Calculated properties

Calculations on Mn4Fe2Pb3Ge3 (Pmmm) (1 + 1 superlattice) with DFT (PBEsol) yield a ΔHf of 0.13 eV atom⁻¹.
Calculations on RuSiTe4 (P21/c) (1 + 1 superlattice) with BEEF-vdW yield a ΔHf of 0.01 eV atom⁻¹.
Calculations on HgAsP (Pbcm) (superlattice, 2/2 stacking) with r2SCAN meta-GGA (remark: doubtful: it includes the strain energy of another functional's geometry) yield a ΔHf of 0.06 eV atom⁻¹.
Calculations on Ni2B (I4/mcm) with HSE06 hybrid DFT yield an electronic density of states near the Fermi level (within about 0.4 eV) of 0.372 states/eV per atom.
Calculations on CrMoP2 (P-3m1) (superlattice, 1/1 stacking) with r2SCAN meta-GGA yield a theoretical band gap of 0.00 eV.
Calculations on SrNi2Ge (Pmmn) with MS-B86bl (remark: doubtful: the average over energy may be far from the value at the Fermi level itself, and can even change the other way) yield an electronic density of states near the Fermi level (within about 0.4 eV) of 0.485 states/eV per atom.
Calculations on VRuNiPt (Pmmm) with RPA@r2SCAN yield a ΔHf of -0.32 eV atom⁻¹.
With vdW-DF-cx, we obtain for a free-standing 2D crystal of ZrSeHI (bilayer, 180° twist, Se on top of H) (remark: doubtful) a CBM depth below vacuum of 2.67 eV.